- La6Ru2Zn in #12: DFT (r2SCAN) electrons per atom (filled shells, La 5d) 2.3, band centre from the Fermi level (filled shells, La 5d) -1.47 eV, electrons per atom (filled shells, La 4f) 0.2, band centre from the Fermi level (filled shells, La 4f) -1.46 eV, electrons per atom (filled shells, Ru 4d) 7.3, band centre from the Fermi level (filled shells, Ru 4d) -2.12 eV
- PdS6I2 in #2: r2SCAN+rVV10 electron mass (at 13° from [110]) 0.41 m_e, electron mass (at 13° from c) 2.5 m_e, electron mass (at 28° from [1−10]) 6.1 m_e
- YNi2Sn2 in C2/m: DFT (r2SCAN) mean Bader basin volume (Y) 16.8 Å³, mean Bader basin volume (Ni) 16.0 Å³, mean Bader basin volume (Sn) 24.1 Å³
- CdSnGeAsP in #1: DFT (r2SCAN) quadrupole coupling size (Ge) 48.0 MHz, highest NQR line (Ge) 7.96 MHz, field gradient Vzz (As) 6.35 ×10²¹ V/m², field gradient's asymmetry (As) 0.76, quadrupole coupling size (As) 47.8 MHz, highest NQR line (As) 26.1 MHz
- NaGeTaO5 in #15: DFT (r2SCAN) bulk modulus 91 GPa
- CrPd3H in #221: DFT (r2SCAN) nearest neighbours (Pd–H) 1.98 Å, nearest neighbours (Cr–Pd) 2.80 Å
- AmS in Fm-3m: hybrid DFT (HSE06) calculated band gap 0.00 eV
- Cu3Ni3Te8 in #166: DFT (r2SCAN) sizes of spin moments (with spin-orbit coupling, Ni) 0.38 μB, net spin moment (with spin-orbit coupling) 1.41 μB per formula unit